First-principles data

Q: What does DFT (PBE) give for TiVO$_{4}$ (I-4m2) (+6.75% shear strain between [110] and [001])?
A: The density of states within about 0.2 eV of the Fermi level is 0.542 states/eV per atom, the spin polarisation near the Fermi level is 96.24 %, the largest spin moment on one atom is 0.767 μB, the energy relative to the unstrained cell is 8.137 meV/atom and the shear stress is 3.458 GPa.

Q: What does RPBE give for PIrO$_{3}$ (P4mm) (at 5 GPa)?
A: The density of states within about 0.2 eV of the Fermi level is 0.506 states/eV per atom.

Q: What does DFT-LDA give for Ni$_{2}$Al (P-3m1) (+4.5% uniaxial strain along [11-20], other dimensions held)?
A: The density of states within about 0.2 eV of the Fermi level is 0.585 states/eV per atom, the energy relative to the unstrained cell is 22.30 meV/atom and the uniaxial stress, positive in tension is 13.88 GPa.

Task: estimate the DFT-LDA result for WMoO$_{6}$ (P4/mmm) (at 2.5 GPa) (remark: doubtful).
Answer: density of states within about 0.2 eV of the Fermi level 0.099 states/eV per atom